Computed values

Within r2SCAN+rVV10 + transition-state theory with a kT/h prefactor, a dangling bond on a Si atom bound to one other Si and two O atoms in the vicinity of the SiO2 interface on (110) Si0.75Ge0.25 pseudomorphic to Si (1.4 Å into the amorphous SiO2 from interface 1, total charge 0, reaction: Si-H + H2O → Si-OH + H2) (remark: one path at one site in one model; the products have a lower arrangement; not checked against measurements) is found to have a zero-point-corrected log10 of the reverse reaction rate in s⁻¹ at 125 °C of -8.7 and a zero-point-corrected log10 of the reverse reaction rate in s⁻¹ at 400 °C of 0.4.

a Si dangling bond (backed by two Ge and one Si) near the interface of HfO2/SiO2 on Si0.75Ge0.25(001) strained to Si (0.6 Å into the Si0.75Ge0.25 from interface 4, the lower (001) face of Si0.75Ge0.25 against SiO2, total charge 0, reaction: Si-H → bare Si + H on a nearby anion) was studied in HSE06 + transition-state theory with a kT/h prefactor (remark: one path at one site in one model; the products have a lower arrangement; this method missed its lab check), where its zero-point-corrected log10 of the reverse reaction rate in s⁻¹ at 125 °C equals 8.3 and its zero-point-corrected log10 of the reverse reaction rate in s⁻¹ at 400 °C equals 10.4.

a Si dangling bond (backed by three O) near the interface of SiO2 on Si(001) (model 3) (3.6 Å into the amorphous SiO2 from interface 2, total charge 0, reaction: Si• + NH3 → Si-NH2 + H) was studied in RPBE + transition-state theory with a kT/h prefactor (remark: one path at one site in one model; the bonds that change differ from those named; the products have a lower arrangement; not checked against measurements), where its zero-point-corrected log10 of the reverse reaction rate in s⁻¹ at 125 °C equals 10.6 and its zero-point-corrected log10 of the reverse reaction rate in s⁻¹ at 400 °C equals 11.8.